* wurtzite beryllia, beryllium–oxygen divacancy, defect charge of 0: DFT (r2SCAN) mean Bader charge on 2 Be atoms at 3.3 Å from the defect centre 1.72 e, mean Bader charge on 2 O atoms at 3.4 Å from the defect centre -1.73 e